First-principles data

rock-salt zirconium(III) nitride in Fm-3m, No. 225, (001) slab, d_slab = 15.9 Å; PBEsol; mean nearest-neighbor separation: 2.243 angstrom; separation of the film's two opposite outermost atomic planes: 13.79 angstrom; smallest interatomic separation: 2.160 angstrom
SrScIr4 in F-43m, neutral Sr vacancy, 24-atom cell; PBEsol; average outward breathing displacement of the defect's nearest neighbours: -0.166 angstrom; maximum host-atom displacement: 0.306 angstrom
wurtzite magnesium monosulfide in P63mc, No. 186, (10-10) slab, d_slab = 7.0 Å; PBEsol; ionisation energy: 6.54 eV
monoclinic Li4GeSiS6 in Cm, No. 8; PBE; computed energy band gap: 2.28 eV
wurtzite SiGe in P63mc, (11-20) surface, 3.9 Å film, hydrogen-capped; LDA; conduction band minimum below the vacuum level: 2.68 eV
monoclinic NiMgO2 in C2/m, No. 12, neutral H at an interstitial site, 24-atom supercell, referenced to the pure elements; r²SCAN+rVV10 (remark: doubtful: it includes the strain energy of another functional's geometry); formation energy E_f: 1.89 eV
KSbO3 in R-3; HSE06@PBE; computed largest energy gap near the Fermi level: 4.227 eV; computed energy gap between occupied and unoccupied states: 4.227 eV
Ti3CN2 in C2/m, neutral N-on-C antisite, 30-atom cell; PBEsol; average outward breathing displacement of the defect's nearest neighbours: 0.011 angstrom; maximum host-atom displacement: 0.021 angstrom
hexagonal MoWSe4 in P-6m2, No. 187, neutral Se vacancy (next to 3 W), 24-atom supercell, referenced to the pure elements; PET-OMat-S+D3(BJ) (machine-learned potential); formation energy E_f: 3.43 eV
Ge2SiN4 in R3m, neutral Ge vacancy (6-fold site), 28-atom cell, from the pure elements; PBE; formation energy E_f: 6.66 eV
In3Al3P3Sb2As in P31m, (10-10) surface, 6.3 Å film; RPBE+D3 (remark: doubtful: it includes the strain energy of another functional's geometry); surface formation energy: 0.50 J m⁻²
Cu3Pt in Pm-3m; PW91 (remark: doubtful); avg. Fermi velocity v_F: 5.910 10⁵ m/s
orthorhombic Al2LaCeSi2 in Imm2, No. 44, (010) slab, d_slab = 8.5 Å; PBE; WF: 3.53 eV
tetragonal AlLiSi in P4/nmm, No. 129, (001) slab, d_slab = 6.6 Å; r²SCAN+D3(BJ); ionisation energy: 3.19 eV
hcp aluminium in P63/mmc, No. 194, substitutional Bi, sublattice concentration 1/48; PBEsol; substitution energy E_sub: 1.30 eV
InGaAlN3 in P3m1, neutral Ga-on-Al antisite (site 2 of 2), 36-atom cell; PBEsol; average outward breathing displacement of the defect's nearest neighbours: 0.049 angstrom; maximum host-atom displacement: 0.052 angstrom
Mg2AsI in P3m1; B3LYP; computed largest energy gap near the Fermi level: 3.037 eV; computed energy gap between occupied and unoccupied states: 3.037 eV
cubic Si4C3Ge in P-43m, No. 215, neutral Ge vacancy, cell size N_atoms = 64; PBE; average outward breathing displacement of the defect's nearest neighbours: -0.084 angstrom; maximum host-atom displacement: 0.084 angstrom
monoclinic Al4GaAs3Sb2 in Cm, No. 8; PBE; unit cell dimension a: 7.262 angstrom; unit-cell edge length b: 4.193 angstrom; cell parameter along the c axis: 17.32 angstrom
orthorhombic ZnPt3O6 in Cmmm, No. 65; PBE; unit cell dimension a: 7.183 angstrom; unit-cell edge length b: 10.03 angstrom; cell parameter along the c axis: 3.212 angstrom
tetragonal HgLa in P4/mmm, No. 123, Zn incorporated on the Hg sublattice, +3% biaxial strain in the (001) plane, 1/16 doping; r2SCAN; average DOS within approximately ±0.4 eV of the Fermi level: 1.082 states/eV per atom
In2GaAl2As5 in R3m; PBEsol; unit cell dimension a: 4.129 angstrom; cell parameter along the c axis: 50.66 angstrom; calculated density: 4.849 g cm⁻³; mean nearest-neighbor separation: 2.499 angstrom; smallest interatomic separation: 2.449 angstrom
BiNbO4 in P2/c, Zr substituting for Nb, 1 in 4; PBEsol; computed largest energy gap near the Fermi level: 2.060 eV; computed energy gap between occupied and unoccupied states: 0.000 eV [expt.: undoped BiNbO4 (phase not stated): band gap = 2.6 eV]
hexagonal LuCsS2 in P63/mmc, No. 194, (11-20) slab, d_slab = 9.9 Å; rSCAN (remark: doubtful: it includes the strain energy of another functional's geometry); surface formation energy: 0.58 J m⁻²